## Rb<sub>4</sub>Li<sub>2</sub>BiSb [#38]
HSE06 hybrid DFT results
volume: 40.6 Å³/atom